Calculated properties

When ThY8C2N4F6 (space group C2/m) is calculated with DFT-r2SCAN, the density is 6.08 g/cm³, the energy above competing phases is 28 meV/atom, the cohesive energy is 6.31 eV/atom and the states at Fermi level is 0.14 per eV per atom.